At the hybrid DFT (HSE06) level, Ruddlesden-Popper Ba2SnO4 in I4/mmm shows a computed bandgap of 4.37 eV.
According to DFT (r2SCAN), Sc2Zn6Ge3 in P-62m has a partial DOS of Sc 3d states at EF per eV and Sc atom of 0.49, a partial DOS of Zn 3d states at EF per eV and Zn atom of 0.005, a partial DOS of Ge 4s states at EF per eV and Ge atom of 0.014 and a partial DOS of Ge 4p states at EF per eV and Ge atom of 0.10.
At the r²SCAN+rVV10 level, Rb₃SeF in Pm3̄m, #221 shows an electron effective mass for density of states calculations of 0.29 m0, an effective density of states at the conduction band edge at 300 K of 3.9e+18 cm⁻³, an energy separation between the two lowest conduction bands of 1.01 eV, an effective hole mass of 1.7 m0, a valence-band density-of-states effective mass of 3.3 m0 and a NV (300 K) of 1.5e+20 cm⁻³.
At the DFT (r2SCAN) level, Sc₃CoAl₃Sn₂ in P6̄2m, #189 shows a plasma frequency of 2.99 eV, an rms electron group velocity at EF of 4.52 ×10⁵ m/s, an interconnect figure of merit ρλ of 25.8 ×10⁻¹⁶ Ω m², a minimum plasma energy ħω_p of 2.91 eV, a highest plasma frequency ωp in any direction of 3.03 eV and a ρλ product along the best axis of 24.7 ×10⁻¹⁶ Ω m².